Calculated properties

RPBE predicts that diffusion of P along the Σ9 (221)[11̄0] symmetric tilt grain boundary of fcc Ir (remark: the same calculation in r2SCAN missed its lab check) has a diffusion activation energy along [11̄0], including any defect formation of 0.74 eV, a diffusion activation energy along [114̄], including any defect formation of 2.77 eV, an activation energy difference relative to bulk diffusion, along the easiest direction of -1.31 eV and a ΔQ + E_seg for the direction of lowest activation energy, with ΔQ = Q_gb − Q_bulk of -3.23 eV.
r²SCAN gives C diffusion along the (21-31) twin boundary in hcp Ru (remark: this method missed its lab check) a diffusion activation energy along [1̄21̄3̄], including any defect formation of 0.42 eV, an activation energy including any defect formation (in the plane, perpendicular to [-12-1-3]) of 1.31 eV, an activation energy difference relative to bulk diffusion, along the easiest direction of -1.04 eV and a ΔQ + E_seg for the direction of lowest activation energy, with ΔQ = Q_gb − Q_bulk of -2.48 eV.
r²SCAN gives diffusion of phosphorus in bulk rhodium (remark: this method missed its lab check) a Q_d, including any defect formation of 2.07 eV.